Calculated properties

Mo(C6H6)2 adsorbed on a full inhibitor layer of aniline (bound by aniline + OH* → C6H6N* + H2O; 4.5 per nm²), less one molecule per cell, on amorphous Al2O3 with 7.2 OH per 100 Å² of surface (1.11 nm² cell, gas at 10 Pa) was studied in transition-state theory on rev-vdW-DF2//r²SCAN+rVV10 (remark: not checked against measurements; a structure isn't fully relaxed; one patch of a glass that a learned potential made; the slab has a lower form; with estimated vibrations), where its log10(equilibrium coverage) of the molecularly adsorbed species at 250 °C, as a fraction of sites and with reactions neglected equals -7.8.
Within r²SCAN+rVV10, the reaction HfCl4 → HfCl3* + Cl* at a full inhibitor layer of iodoethane (bound by EtI → C2H5* + I*; 2.7 per nm²), less one molecule per cell, on clean (111) facet of Cu (1.48 nm² cell) (remark: not checked against measurements) is found to have a TS energy relative to separated reactants of -1.14 eV, a transition-state energy relative to the adsorbed state of 0.23 eV, a shift of the transition-state energy by the inhibitor, inhibited less uninhibited surface, each at its best site of -0.03 eV and an E(adsorbed products) − E(separated reactants) of -1.23 eV.
N2O adsorbed on the α-quartz SiO2 (0001) surface (9.7 geminal silanols nm⁻²) (coverage 0.70 per nm², intact) was studied in RPBE-D3//r²SCAN+rVV10 (remark: the same calculation in r2SCAN+rVV10 missed its lab check), where its binding energy to the surface (negative if bound) equals -0.17 eV.
Within r²SCAN on r²SCAN+rVV10 geometries, a surface Ru atom (bonded to H and 9 Ru; level with the adsorbate-free surface's top heavy atom) beside reacted GaEt3 (split into C2H5Ga (on Ru) and 2 × C2H5 (on Ru)) on uncovered (0001) face of ruthenium (coverage 0.99 per nm²) (remark: other products may be lower) is found to have a Q_Bader of Ru (ground state) of 0.05 e and a final-state Bader charge of Ru, including the core-hole charge of -0.23 e.